| Formula | Case | Method | Remark | Result |
|---|---|---|---|---|
| otherwise H-covered Si(001)-2×1, strained by −1.5% in its plane | reaction Cl* + H* → HCl(g) (recombinative desorption; both atoms leave one Si atom) with both atoms from the first of two neighbouring top atoms that aren't dimerised (SiH-Cl and SiH-H), 2.29 nm² cell | rev-vdW-DF2//r²SCAN+rVV10 | not checked against measurements | reaction energy (to the separated products) 2.18 eV; reaction energy (to the adsorbed products, before desorption) 1.92 eV; desorption energy of the gaseous product 0.26 eV |
| tetragonal GeO2 | Ce on Ge's site, with the pure elements as reservoirs | r²SCAN with HSE06 band edges | not checked against measurements | formation energy with Fermi level in mid gap -2.09 eV; most stable charge with Fermi level in mid gap 0.00 e |